Compound; Symmetry; System; Method; Remark; Result
Pd3ZnIn2; P4/mmm; copper at the palladium position (next to 4 In, 6 Pd and 4 Zn), substituted fraction x = 1/12; r2SCAN; doubtful; substitution energy 1.05 eV
NaFeAlH6; P312; neutral sodium vacancy, 72-atom host supercell; r²SCAN+rVV10; -; "net spin moment of the cell 1 μB; largest spin moment on one atom 0.145 μB"
Ag2InGa2Sn3; C222; -; HSEsol; doubtful: it relaxed to a cell whose proportions differ from the given one's by over 8%; volume 21.6 Å³ per atom
Li2SnF6; P42/mnm; -; DD-RSH-CAM; -; "computed widest gap near the Fermi level 12.01 eV; computed gap between filled and empty levels 12.01 eV"
BaPtN; P42/mmc; gold at the platinum position, substituted fraction x = 1/8; AM05; -; density of states within about 0.4 eV of the Fermi level 0.344 states/eV per atom
ordered Hg0.5Zn0.5S0.5Se0.5 (110); P2221; film thickness 8.1 Å; WC; doubtful: it includes the strain energy of another functional's geometry; surface energy 0.26 J/m²
ZrTa2N (100); P4/nmm; film thickness 4.9 Å; BEEF-vdW; doubtful: it includes the strain energy of another functional's geometry; surface energy 2.55 J/m²
Ti2Ag5; I4/mmm; -; SevenNet-0 (machine-learned potential); -; formation energy -0.05 eV per atom